First-principles data

## gallium zinc oxide (amorphous, 1 Ga per 5 Zn), O atom (bonded to 2 Ga and 1 Zn at 1.80 to 1.96 Å), defect-free, quenched sample 1
LAK on r2SCAN geometries results
remark: such values missed their lab check; a learned potential made the glass
quadrupole coupling C_Q of ¹⁷O: 4.92 MHz

## amorphous In-Ga-Zn oxide (In:Ga:Zn = 3:1:1), O atom (bonded to 2 In and 1 Ga; 2.87 Å from the defect) at an O vacancy (charge 0; the missing O was bonded to 1 In and 2 Ga; nearest metals Ga at 1.6 Å, In at 1.7 Å, Ga at 2.4 Å, Zn at 2.6 Å and In at 3.4 Å)
DFT-r2SCAN results
remark: such values missed their lab check; a learned potential made the glass
quadrupole coupling C_Q of ¹⁷O: 4.45 MHz
field-gradient asymmetry η: 0.73

## amorphous In-Ga-Zn oxide (In:Ga:Zn = 1:3:6), O atom (bonded to 1 Ga and 3 Zn; 3.01 Å from the defect) at interstitial H (charge -1; as H on metal; nearest metals Zn at 1.6 Å, Zn at 1.7 Å, Zn at 2.7 Å, Zn at 3.0 Å and Zn at 3.0 Å)
HSE06 on r2SCAN geometries results
remark: such values missed their lab check; a learned potential made the glass; usually not the lowest form at this charge
quadrupole coupling C_Q of ¹⁷O: -2.85 MHz

## amorphous InGaZnO4 (cooled at 3 K/ps), O atom (bonded to 2 In, 1 Ga and 1 Zn; to 2 In and 1 Ga without the defect; 3.92 Å from the defect) at interstitial H (charge -1; as a hydroxyl; nearest metals Zn at 2.3 Å, Zn at 2.6 Å, Zn at 2.6 Å, In at 2.7 Å and Zn at 2.9 Å)
HSE06 on r2SCAN geometries results
remark: such values missed their lab check; a learned potential made the glass; metals trap two of the electrons, and in HSE06 such forms are almost never as stable as charge +1; includes a lasting rearrangement of the glass
quadrupole coupling C_Q of ¹⁷O: 3.00 MHz

## amorphous InGaZnO_x (In/Ga/Zn molar ratio 4/1/1), O atom (bonded to 3 In; to 4 In without the defect; 2.56 Å from the defect) at an O vacancy holding one H (charge -1; as H on metal; the missing O was bonded to 3 In and 1 Ga; nearest metals In at 2.2 Å, In at 2.2 Å, Ga at 2.6 Å, In at 2.9 Å and In at 3.0 Å)
LAK on r2SCAN geometries results
remark: such values missed their lab check; a learned potential made the glass; metals trap two of the electrons, and in HSE06 such forms are almost never as stable as charge +1; includes a lasting rearrangement of the glass
quadrupole coupling C_Q of ¹⁷O: 3.31 MHz

## amorphous InGaZnO_x (In/Ga/Zn molar ratio 2/1/1), O atom (bonded to 2 Ga and 2 Zn; 2.86 Å from the defect) at an O vacancy holding one H (charge +1; as H on metal; the missing O was bonded to 1 Ga and 2 Zn; nearest metals Ga at 1.9 Å, Zn at 2.0 Å, Zn at 2.8 Å, Zn at 3.0 Å and Zn at 3.3 Å)
HSE06 on r2SCAN geometries results
remark: such values missed their lab check; a learned potential made the glass; the sign means little, as η is near 1
quadrupole coupling C_Q of ¹⁷O: 2.37 MHz

## amorphous In-Ga-Zn oxide (In:Ga:Zn = 1:3:2), O atom (bonded to 3 Ga at 1.87 to 2.04 Å), defect-free, quenched sample 2
LAK on r2SCAN geometries results
remark: such values missed their lab check; a learned potential made the glass
quadrupole coupling C_Q of ¹⁷O: 4.34 MHz

## amorphous In-Ga-Zn oxide (In:Ga:Zn = 10:1:1), O atom (bonded to 2 In and 1 Ga; 2.82 Å from the defect) at an O vacancy holding one H (charge +1; as H on metal; the missing O was bonded to 3 In; nearest metals In at 1.9 Å, In at 2.2 Å, In at 2.8 Å, In at 3.3 Å and In at 3.6 Å)
HSE06 on r2SCAN geometries results
remark: such values missed their lab check; a learned potential made the glass
quadrupole coupling C_Q of ¹⁷O: 5.34 MHz

## amorphous InGaZnO_x (In/Ga/Zn molar ratio 4/2/3), O atom (bonded to 1 Ga and 2 Zn; 3.41 Å from the defect) at an O vacancy holding two H (charge +2; as one H on metal and a hydroxyl; the missing O was bonded to 3 In; nearest metals In at 2.1 Å, In at 2.5 Å, Zn at 2.8 Å, In at 2.9 Å and Zn at 3.4 Å)
LAK on r2SCAN geometries results
remark: such values missed their lab check; a learned potential made the glass
quadrupole coupling C_Q of ¹⁷O: 4.09 MHz

## indium gallium oxide (amorphous, 1 In per 5 Ga), O atom (bonded to 1 In and 2 Ga; 3.51 Å from the defect) at interstitial H (charge -1; as a hydroxyl; nearest metals Ga at 2.5 Å, In at 2.6 Å, Ga at 2.7 Å, Ga at 3.0 Å and Ga at 3.1 Å)
DFT-r2SCAN results
remark: such values missed their lab check; a learned potential made the glass; metals trap two of the electrons, and in HSE06 such forms are almost never as stable as charge +1
quadrupole coupling C_Q of ¹⁷O: 4.66 MHz
field-gradient asymmetry η: 0.46

## indium gallium oxide (amorphous, 2 In per 1 Ga), O atom (bonded to 4 In at 2.08 to 2.32 Å), defect-free, quenched sample 2
r2SCAN with semicore states results
remark: such values missed their lab check; a learned potential made the glass
quadrupole coupling C_Q of ¹⁷O: -2.09 MHz

## amorphous InGaZnO_x (In/Ga/Zn molar ratio 1/1/4), O atom (bonded to 2 In and 2 Zn; 3.21 Å from the defect) at interstitial H (charge +1; as a hydroxyl; nearest metals Zn at 2.5 Å, In at 2.6 Å, Ga at 2.7 Å, In at 2.8 Å and Zn at 2.9 Å)
LAK on r2SCAN geometries results
remark: such values missed their lab check; a learned potential made the glass
quadrupole coupling C_Q of ¹⁷O: -1.54 MHz